Calculated properties

When a surface Hf atom (bonded to 4 F and 4 O; 2.2 Å below the adsorbate-free surface's top heavy atom) beside intact adsorbed trisilylamine on fluorinated (-111) surface of monoclinic HfO2 with 18.3 F atoms per nm² (surface coverage 0.76 nm⁻²) is calculated with HSE06 ΔSCF on r2SCAN+rVV10 geometries (remark: its lab check passed, but had no case like this; the surface is metastable, as it has a lower form; its calibration, in a metal, may not carry over; a bond of the surface opens; less sure for a transition metal in a compound), the Hf 4f7/2 BE (vs. E_vac of the adsorbate-free surface, one-point calibration to experiment) is 24.92 eV.